Simulation summary

Compound	Symmetry	Case	Method	Remark	Kinetic barrier to dissociative adsorption of H2O gas with the r2SCAN meta-GGA [eV]
LaRu2Al2B	P4/mmm	(001) surface	r2SCAN	on the La side of (001), with the saddle 0.64 eV below the gas	0.00
NdFe12B6	R-3m	(02-21) surface	r2SCAN	on (02−21), with the saddle 0.47 eV below the gas	0.00
Hf2Cu2Ga3	I4/mmm	(110) surface	r2SCAN	on (110), with the saddle 0.52 eV below the gas	0.00
LuGa2	Cmmm	(010) surface	r2SCAN	on (010), with the saddle 0.25 eV below the gas	0.00
(10-11) CaCu3MnRu3O12 surface	R-3, No. 148	-	r2SCAN	on the first side of (10−11), with the saddle 0.91 eV below the gas	0.00
(10-11) α-Ti surface	P6_3/mmc, No. 194	-	r2SCAN	on (10−11), with the saddle 0.87 eV below the gas	0.00
δ′-Ti2N	I41/amd	(100) surface	the study of a molecule's splitting in DFT (r2SCAN, on a path from the gas that only a learned potential relaxed)	on (100)	0.00
(131) Ti5TaN6 surface	C2/m, No. 12	-	r2SCAN	on (131), with the saddle 0.37 eV below the gas	0.00